Calculated properties

Crystal & Space group & Functional & CBM effective mass [m0] \\
\hline
ZnMgNa$_2$B$_2$N$_4$ & C222 & DFT-r2SCAN & 0.44 \\